formula, system, functional, remark, result
clean Cu(111), "reaction [C4H9O3P]H* + HfCp(NMe2)3 → [C4H9O3P]Hf(C5H5)(NMe2)2* + HNMe2 (HfCp(NMe2)3 = (cyclopentadienyl)tris(dimethylamido)hafnium) at a full inhibitor layer of butylphosphonic acid (bound by BuPO3H2 → PC4H10O3* + ½ H2; 5.4 per nm²), less one molecule per cell,, 1.48 nm² cell", rev-vdW-DF2//r²SCAN+rVV10, not checked against measurements; the reference layer relaxed to a lower form; the separated products may be too high, overall energy change of reaction from isolated reactants to isolated products 1.32 eV
"loss of a C atom from CHC* to the Mo(110) surface, leaving CH* + C*", -, r²SCAN+rVV10//rev-vdW-DF2, not checked against measurements, reaction energy at infinite separation of the adsorbed species -0.08 eV
surface reaction HCHO_ads → HCO_ads + H_ads on single-crystal Ru(10-15), -, rev-vdW-DF2, not checked against measurements, reaction energy at infinite separation of the adsorbed species -0.52 eV
(2×1)-reconstructed Si(100) carrying one F on every dimer atom, "etch step (*Si)2(*SiF)Si• + F2(g) → (*Si)2(*SiF)SiF + F(g) (the dangling bond taking F from F2), 1.18 nm² cell", HSE06-D3(BJ)//r²SCAN+rVV10 with a CCSD(T) cluster correction, not checked against measurements; other bonds change too, ΔEr from isolated reactants to desorbed products -4.19 eV
bare W(110), "reaction Mo(CO)6 → Mo(CO)5* + CO* at a full inhibitor layer of (dimethylamino)trimethylsilane (bound by SiMe3(NMe2) → SiC5H14N* + ½ H2; 2.0 per nm²), 1.48 nm² cell", optB88-vdW//r²SCAN+rVV10, "not checked against measurements; the inhibitors move aside, over an unknown barrier", E(adsorbed products) − E(separated reactants) -3.55 eV
the reaction C2H5* → CH3* + CH2* on Pt(111), -, rev-vdW-DF2, not checked against measurements, reaction energy at infinite separation of the adsorbed species 0.23 eV
surface reaction HCO_ads → CH_ads + O_ads on single-crystal Ir(111), -, r²SCAN+rVV10//rev-vdW-DF2, not checked against measurements, reaction energy at infinite separation of the adsorbed species -0.35 eV
otherwise H-covered Si(001)-2×1, "reaction F* + H* → HF(g) (recombinative desorption) at the two atoms of one dimer (Ge-F and Ge-H), 2.36 nm² cell", r²SCAN+rVV10, not checked against measurements, ΔE to the non-interacting products (reaction energy) 1.89 eV; surface reaction energy excluding product desorption 1.56 eV; energy needed to release the adsorbed product into the gas phase 0.33 eV
surface step Ni(CH2CHCH2)* + H* → Ni* + CH3CHCH2* over Si-terminated NiSi2(111), -, optB88-vdW//rev-vdW-DF2, this method puts whole depositions too far uphill, reaction energy at infinite separation of the adsorbed species 0.11 eV
surface step CH2C* ⟶ CH2* + C* on the silicon-terminated (112) facet of tetragonal WSi2, -, r²SCAN+rVV10//rev-vdW-DF2, not checked against measurements; the surface itself rearranges, reaction energy at infinite separation of the adsorbed species 0.59 eV
a-Nb2O5, "reaction Nb-O + H2O → Nb-OH + H-O of one molecule with one Nb-O bond, at one 2.05 Å bond picked as typical, with the attacked Nb bonded to 7 O, and the leaving O to 2 Nb at an angle of 110° to the bond", r²SCAN on r²SCAN+rVV10 geometries, the same calculation in r2SCAN+rVV10 missed its lab check on reaction energies; a learned potential made the glass; other bonds change too; the search is unsure in glasses with a metal; the attacked bond doesn't fully break, "energy of reaction from the separated gas molecule and glass, negative when energetically favored -0.09 eV"
the reaction Al(CH3)2Cl* → Al(CH3)2* + Cl* on Al/Ni-terminated NiAl(110), -, rev-vdW-DF2, this method puts whole depositions too far uphill, reaction energy at infinite separation of the adsorbed species 0.18 eV
Langmuir–Hinshelwood reaction between Al(N(CH3)2)3* and IrF6* yielding Al(N(CH3)2)3F* and IrF5* on the Al/Ir-terminated IrAl(110) slab, -, rev-vdW-DF2, this method puts whole depositions too far uphill; the surface itself rearranges, reaction energy at infinite separation of the adsorbed species -2.55 eV
α-cristobalite SiO2(101) surface with 4.9 single silanol groups/nm², "reaction O-SiH2(NEt2)* + NH2 → O-SiH(NEt2)* + NH3 (hydrogen abstraction by a radical; following O-H* + SiH2(NEt2)2 → O-SiH2(NEt2)* + HNEt2; the grafted Si is bonded to one O of the surface), 1.63 nm² cell", HSE06-D3(BJ)//r²SCAN+rVV10 with a ωB97M-V cluster correction, not checked against measurements, "ΔE from infinitely separated reactants to infinitely separated products -0.70 eV; energy of the adsorbed products relative to the separated reactants, prior to desorption -1.23 eV; energy change on desorption of the product molecule (adsorbed → gas) 0.53 eV"
"amorphous Si2N2O (1.7 NH2/nm², 3.4 OH/nm², 3.4 NH/nm²)", "reaction N-H* + SiHCl3 → N-SiHCl2* + HCl, 1.18 nm² cell", optB88-vdW//r²SCAN+rVV10, not checked against measurements; its edge-sharing tetrahedra may be unusually reactive; one patch of a glass that a learned potential made; the product isn't quite the equation's; the slab has a lower form, overall energy change of reaction from isolated reactants to isolated products -0.09 eV
"*SiIN(CH3)2 → *SiN(CH3)2 + *I on t-MoSi2(112) (tetragonal phase, Si-terminated)", -, r²SCAN+rVV10//rev-vdW-DF2, not checked against measurements, reaction energy at infinite separation of the adsorbed species 0.01 eV
m-HfO2(-111) chlorinated to 9.2 Cl per nm², "ligand transfer Cl* + CH3COOH → CH3COO* + HCl, which hands CH3COO to a top Hf atom (originally bonded to 4 O and 3 Cl), 1.31 nm² cell", ωB97M-V//r²SCAN+rVV10, not checked against measurements; a far lower form of the product probably exists; includes the strain of a crowded layer; the product has a lower form, ΔEr from isolated reactants to desorbed products 0.02 eV; energy of the desorbed gaseous product relative to its adsorbed state 0.32 eV
dissociation of adsorbed SiBr2CH3 to adsorbed CH3 and SiBr2 on Si-terminated TiSi(210) (lattice constants b < c < a), -, optB88-vdW//rev-vdW-DF2, not checked against measurements, reaction energy at infinite separation of the adsorbed species 0.69 eV
the reaction CH3CCHCCH2* → CH2CCHCCH2* + H* on Al/Sc-terminated Al3Sc(111), -, r²SCAN+rVV10//rev-vdW-DF2, not checked against measurements, reaction energy at infinite separation of the adsorbed species 0.20 eV
dissociation of adsorbed CH3CHNCH3 into CH3CNCH3* and H* on Al-terminated RuAl(100), -, RPBE//rev-vdW-DF2, not checked against measurements, reaction energy at infinite separation of the adsorbed species -0.21 eV
reaction Al(CH3CH(CH2)CH3)(EtCp)* → Al(EtCp)* + CH3CH(CH2)CH3* on Al/Co-terminated CoAl(110), -, optB88-vdW//rev-vdW-DF2, this method puts whole depositions too far uphill; the program warned about an electronic state, reaction energy at infinite separation of the adsorbed species 0.16 eV
elementary step CCC* → C2* + C* on the Si termination of MnP-type RhSi(011) in the b < a < c cell setting, -, rev-vdW-DF2, not checked against measurements, reaction energy at infinite separation of the adsorbed species 0.94 eV
the reaction CoCl2* + SiCl3* → CoCl* + SiCl4* on Si-terminated CoSi2(111), -, r²SCAN+rVV10//rev-vdW-DF2, this method puts whole depositions too far uphill, reaction energy at infinite separation of the adsorbed species 0.96 eV
"hydroxylated (010) surface of β-Ga2O3 with terminal and bridging OH densities of 5.8 and 5.8 nm⁻², respectively", "reaction O-H* + Hf(NMe2)4 → O-Hf(NMe2)3* + HNMe2 (first ligand exchange), 1.37 nm² cell", r²SCAN+rVV10, not checked against measurements, "E(separated products, best site found) − E(separated reactants) -2.43 eV"
dissociation of adsorbed AlH3Cl into AlH3* and Cl* on Al-terminated Al3Ta(110), -, rev-vdW-DF2, this method puts whole depositions too far uphill, reaction energy at infinite separation of the adsorbed species -0.04 eV
a-TiO2 (4.1 OH/nm²), "reaction SiMe3(NMe2) → SiMe3* + NMe2* (SiMe3(NMe2) = (dimethylamino)trimethylsilane), 1.46 nm² cell", r²SCAN+rVV10, not checked against measurements; one patch of a glass that a learned potential made, "reaction energy from the separated reactants to the adsorbed products, with the surface annealed -1.31 eV"
reaction Al(iPr-amd)* → Al* + iPr-amd* on Co(0001), "iPr-amd: N,N'-diisopropylacetamidinate", RPBE//rev-vdW-DF2, this method puts whole depositions too far uphill, reaction energy at infinite separation of the adsorbed species 2.27 eV
AlH(CH3)2Cl* → AlH(CH3)Cl* + CH3* reaction on aluminum-terminated γ-TiAl(110), -, optB88-vdW//rev-vdW-DF2, this method puts whole depositions too far uphill; a bond is so stretched that an adsorbate may be little more than its pieces, reaction energy at infinite separation of the adsorbed species -0.07 eV
dissociation step MoO(NH)Cl3(ad) → MoOCl3(ad) + NH(ad) on β-Mo2N(001) with mixed Mo/N termination, -, optB88-vdW//rev-vdW-DF2, this method puts whole depositions too far uphill, reaction energy at infinite separation of the adsorbed species -0.70 eV
reaction Rh(hfac)* → Rh(CF3C(O)CC(CF3)O)* + H* on Rh(111), hfac: hexafluoroacetylacetonate, RPBE//rev-vdW-DF2, this method puts whole depositions too far uphill, reaction energy at infinite separation of the adsorbed species 0.07 eV
dissociation of adsorbed SiCl2CH3 into SiClCH3* and Cl* on Si-terminated TaSi2(10-12), -, RPBE//rev-vdW-DF2, not checked against measurements, reaction energy at infinite separation of the adsorbed species -0.24 eV
Cl-terminated Ge(111) with one Cl per top-layer Ge atom, "etch step (*Ge)GeCl3 + HCl(g) → *GeH + GeCl4(g) (HCl breaking the last Ge-Ge back bond; once the site has reacted with 2 HCl), 1.25 nm² cell", RPBE//r²SCAN+rVV10, not checked against measurements; includes the strain of a crowded layer; other bonds change too, "ΔEr from isolated reactants to desorbed products -2.64 eV; ΔE_rxn (separated reactants → adsorbed products, before desorption) -2.36 eV; energy of the desorbed gaseous product relative to its adsorbed state -0.29 eV"